{"compound": "gas-phase oxidative addition of CH3CH2I to W(CO)5 to form W(C2H5)I(CO)5", "method": "PW6B95-D3(BJ)//ωB97X-D3(BJ)", "remark": "the same calculation in ωB97M-V missed its lab check on activation energies; backside and radical paths weren't searched", "activation enthalpy at 298 K (from separated reactants, singlet path) [kJ/mol]": 34.2}
{"compound": "MgO", "space_group": "Fm-3m", "system": "in shear on (111) along [11-2], other stresses relaxed", "method": "DFT (r2SCAN)", "strain energy (at 1.4% shear strain) [meV/atom]": 0.7, "strain energy (at 3.5% shear strain) [meV/atom]": 4.5, "strain energy (at 7% shear strain) [meV/atom]": 17.9, "strain energy (at 10.5% shear strain) [meV/atom]": 40.2, "strain energy (at 14% shear strain) [meV/atom]": 70.9, "strain energy (at 17.5% shear strain) [meV/atom]": 109.1}